{"formula": "antiperovskite InLa3O", "sg": "Pm-3m", "case": "uniaxial strain ε = +0.75% along [110]", "xc": "DFT-PBEsol", "remark": "without LO-TO splitting", "top optical phonon [cm-1]": 355}
{"formula": "HgTi", "sg": "Pmma", "xc": "MS-B86bl", "net moment [μB/atom]": 0.7}
{"formula": "hafnium molybdate", "sg": "P-3m1", "case": "biaxially strained by -3.6% in the (0001) plane", "xc": "r2SCAN+D3(BJ)", "lowest optical phonon at the zone centre (negative if imaginary) [cm⁻¹]": -53.58}
{"formula": "AlGa2ScN4", "sg": "Amm2", "xc": "DFT-PBEsol", "theoretical smallest direct gap [eV]": 2.634}